{"compound": "amorphous 4:2:3 indium-gallium-zinc oxide", "system": "O atom (of a hydroxyl; neighbours Zn at 1.98 Å (which has 5 O), In at 2.23 Å (5 O), In at 2.38 Å (6 O); H at 0.973 Å; 0.97 Å from the defect) at interstitial H (charge -1; as a hydroxyl; nearest metals Zn at 2.4 Å, In at 2.6 Å, In at 2.6 Å, In at 3.0 Å and In at 3.0 Å)", "method": "HSE06 on r²SCAN geometries", "remark": "such values missed their lab check; a learned potential made the glass; it may ionize in a larger cell; metals trap two of the electrons, and in HSE06 such forms are almost never as stable as charge +1; includes a lasting rearrangement of the glass; the sign means little, as η is near 1", "¹⁷O quadrupole coupling C_Q (eQV_zz/h) [MHz]": -6.01, "EFG asymmetry parameter η": 0.95}